Q: What does DFT (PBEsol) give for Ba2MgWS6 [Fm-3m]?
A: The formation energy is -1.30 eV per atom.

Task: estimate the MACE-MPA-0 (machine-learned potential) result for Ir2B (iridium boride) [Fm-3m, No. 225].
Answer: formation energy -0.02 eV per atom

Q: What does DFT (r2SCAN) give for Nb2WCN2 [P3m1]?
A: The formation energy is -0.89 eV per atom.

Experimentally, AlP (F-43m) has a formation enthalpy of -164.4 kJ/mol (zincblende, 298.15 K).
Task: estimate the PBEsol+D3(BJ) result for cubic aluminium phosphide.
Answer: formation energy -0.51 eV per atom

In experiments on SiO2 (P3121), the formation enthalpy is -910.7 kJ/mol (α-quartz, 298 K).
Q: What does DFT (PBEsol) give for alpha-quartz SiO2 [P3121]?
A: The formation energy is -2.77 eV per atom.

Task: estimate the DFT (PBEsol) result for InAuPdSb [P3m1].
Answer: formation energy -0.33 eV per atom

Task: estimate the SCAN result for Pb2ZnSe2Te [I4/mmm, No. 139] (remark: doubtful: it includes the strain energy of another functional's geometry).
Answer: formation energy -0.41 eV per atom

Task: estimate the PET-OMAD-S (machine-learned potential) result for HfZrC (hafnium zirconium carbide) [R3m, No. 160].
Answer: formation energy -0.70 eV per atom

Measurements on NbN (phase not stated) find a formation enthalpy of -59 kcal/mol (298 K).
Task: estimate the vdW-DF result for delta′-niobium mononitride [P63/mmc, No. 194].
Answer: formation energy -1.31 eV per atom

Task: estimate the DFT (PBEsol) result for Na2AuSn [F-43m].
Answer: formation energy -0.27 eV per atom

Task: estimate the DFT (r2SCAN) result for Ta3TiC4 (tantalum titanium carbide) [P4/mmm, No. 123] (remark: doubtful: it includes the strain energy of another functional's geometry).
Answer: formation energy -0.84 eV per atom

Q: What does DFT (PBE) give for YScAl2N4 (yttrium scandium aluminum nitride) [P4mm, No. 99] (remark: doubtful: it includes the strain energy of another functional's geometry)?
A: The formation energy is -1.51 eV per atom.